[Cd(C2H4O7P2)(H2O)4]²⁻(aq) (octahedral, singlet, ligand bound by 2 phosphoryl O, protonated at alcohol O; ligand, in any protonation state: 1-hydroxyethane-1,1-diphosphonate) was studied in B3LYP-D4/C-PCM with 12 explicit outer waters, where its avg. d(Cd–O_phosphoryl) equals 2.295 Å, its ⟨r(Cd–OH2)⟩ equals 2.367 Å, its count of donated hydrogen bonds to outer-sphere water equals 3 and its hydrogen-bond number NHB (donor: outer waters, acceptor: solute) equals 13.